First-principles data

amorphous SiO2 surface with an OH density of 4.1 nm⁻², reaction O-[C3H9Si]* + Hf(MeCp)2Me(OMe) → O-Hf(MeCp)2(OMe)* + [C3H9Si]Me (Hf(MeCp)2Me(OMe) = methoxo(methyl)bis(methylcyclopentadienyl)hafnium) at a full inhibitor layer of (dimethylamino)trimethylsilane (bound by SiMe3(NMe2) + H* → SiC3H9* + C2H7N; 2.8 per nm²), less one molecule per cell,, 1.45 nm² periodic slab model
functional: r2SCAN+rVV10
remark: an unconfirmed saddle; one patch of a glass that a learned potential made; the slab has a lower form
Bader charge of the reacting O atom at the transition state: -1.63 e
Bader charge of the reacting Si atom at the transition state: 2.93 e
Bader charge of the reacting Hf atom at the transition state: 2.27 e
Bader charge of the reacting C atom at the transition state: -0.67 e

amorphous Al2O3 with 7.2 OH per nm², reaction O-H* + WCl5 → O-WCl4* + HCl at a full inhibitor layer of acetylacetone (enol) (bound by Hacac + OH* → C5H7O2* + H2O; 3.6 per nm²), 1.11 nm² cell
functional: r2SCAN+rVV10
remark: a surface atom is drawn up, over an unknown barrier; an unconfirmed saddle; one patch of a glass that a learned potential made; the slab has a lower form
Bader charge of the reacting O atom at the transition state: -1.26 e
Bader charge of the reacting H atom at the transition state: 0.48 e
Bader charge of the reacting W atom at the transition state: 2.39 e
Bader charge of the reacting Cl atom at the transition state: -0.48 e

bare W(110) surface, reaction [C2H3O2]* + Ru(tmm)(CO)3 → [C2H3O2]Ru(tmm)(CO)2* + CO (Ru(tmm)(CO)3 = tricarbonyl(trimethylenemethane)ruthenium) at a full inhibitor layer of acetic acid (bound by AcOH → C2H3O2* + ½ H2; 7.4 per nm²), less one molecule per cell,, 1.48 nm² periodic slab model
functional: r2SCAN+rVV10
remark: an unconfirmed saddle
Bader charge of the reacting O atom at the transition state: -1.24 e
Bader charge of the reacting Ru atom at the transition state: 0.91 e
Bader charge of the reacting C atom at the transition state: 1.12 e

amorphous HfO2 surface with an OH density of 6.7 nm⁻², reaction HfCl4 → HfCl3* + Cl* at a full inhibitor layer of benzenethiol (bound by PhSH + OH* → C6H5S* + H2O; 4.2 per nm²), 1.19 nm² periodic slab model
functional: r2SCAN+rVV10
remark: one patch of a glass that a learned potential made
Bader charge of the reacting O atom at the transition state: -1.32 e
Bader charge of the reacting Cl atom at the transition state: -0.73 e

amorphous TiO2 surface with an OH density of 4.1 nm⁻², reaction [C5H7O2]* + Ru(tmm)(CO)3 → [C5H7O2]Ru(tmm)(CO)2* + CO (Ru(tmm)(CO)3 = tricarbonyl(trimethylenemethane)ruthenium) at a full inhibitor layer of acetylacetone (enol) (bound by Hacac + OH* → C5H7O2* + H2O; 2.0 per nm²), less one molecule per cell,, 1.46 nm² periodic slab model
functional: r2SCAN+rVV10
remark: an unconfirmed saddle; one patch of a glass that a learned potential made
Bader charge of the reacting O atom at the transition state: -1.23 e
Bader charge of the reacting Ru atom at the transition state: 0.88 e
Bader charge of the reacting C atom at the transition state: 1.17 e

amorphous Si3N4 with 4.3 NH2 and 4.3 NH per 100 Å² of surface, reaction [C4H8O]* + Ru(tmm)(CO)3 → [C4H8O]Ru(tmm)(CO)2* + CO (Ru(tmm)(CO)3 = tricarbonyl(trimethylenemethane)ruthenium) at a full inhibitor layer of butanal (bound by butanal → C4H8O*; 0.9 per nm²), 1.16 nm² periodic slab model
functional: r2SCAN+rVV10
remark: a spectator ligand has slipped on or left its metal; one patch of a glass that a learned potential made; the slab has a lower form
Bader charge of the reacting O atom at the transition state: -1.35 e
Bader charge of the reacting Ru atom at the transition state: 0.91 e
Bader charge of the reacting C atom at the transition state: 1.13 e

bare Ru(0001) surface, reaction [C5H6O2]H* + Ti(NMe2)4 → [C5H6O2]Ti(NMe2)3* + HNMe2 (Ti(NMe2)4 = tetrakis(dimethylamido)titanium) at a full inhibitor layer of acetylacetone (enol) (bound by Hacac → C5H7O2* + ½ H2; 2.5 per nm²), less one molecule per cell,, 1.57 nm² periodic slab model
functional: r2SCAN+rVV10
Bader charge of the reacting O atom at the transition state: -1.21 e
Bader charge of the reacting H atom at the transition state: 0.41 e
Bader charge of the reacting Ti atom at the transition state: 2.07 e
Bader charge of the reacting N atom at the transition state: -1.15 e

amorphous Ta2O5 surface with an OH density of 4.7 nm⁻², reaction [C5H7O2]* + Ru(tmm)(CO)3 → [C5H7O2]Ru(tmm)(CO)2* + CO (Ru(tmm)(CO)3 = tricarbonyl(trimethylenemethane)ruthenium) at a full inhibitor layer of acetylacetone (enol) (bound by Hacac + OH* → C5H7O2* + H2O; 3.1 per nm²), 1.27 nm² periodic slab model
functional: r2SCAN+rVV10
remark: an unconfirmed saddle; one patch of a glass that a learned potential made; the slab has a lower form
Bader charge of the reacting O atom at the transition state: -1.19 e
Bader charge of the reacting Ru atom at the transition state: 0.91 e
Bader charge of the reacting C atom at the transition state: 1.10 e